## Pb3Hg3SeTe5 [Cm]
r2SCAN results
calculated energy gap: 0.79 eV

## monoclinic K$_{3}$NaAu$_{2}$As$_{2}$ [Pm], at 2 GPa
HSE06 results
longest center-to-vertex distance in the As coordination polyhedron: 2.497 angstrom
relative volume variation: -7.090 %